Calculated properties

crystal	symmetry	system	functional	remark	A_iso(¹⁹⁵Pt) [MHz]
HZO	No. 7	substitutional Pt impurity at the Hf site, polar orthorhombic phase, Hf and Zr in alternate (001) planes, charge -1, spin 1/2, about C1 symmetry, nucleus: Pt with 5 O at 2.02 to 2.20 Å, part of the defect and with the most spin	DD-PBE0 on HSE06 geometries	transition-metal guests' couplings missed their lab check; much of the isotropic part may be the PAW potential's error; the orbital term is left out, and may be large	1595
4H-silicon carbide	-	substitutional Pt impurity at the Si site, 4H polytype, charge 0, spin 1, on the hexagonal site of Si, about Cs symmetry, nucleus: Pt with 4 C at 2.03 to 2.09 Å, part of the defect and with the most spin	DD-PBE0 on HSE06 geometries	transition-metal guests' couplings missed their lab check; the ground state is unsure; much of the isotropic part may be the PAW potential's error; the orbital term is left out, and may be large	-469